Calculated properties

formula & symmetry & functional & minimum optical phonon frequency ω$_{min}$ at the Γ point (imaginary modes negative) [1/cm] \\
\hline
BaIrAgIn$_2$ & I4mm & PET-MAD-S 1.6 (machine-learned potential) & 65.39 \\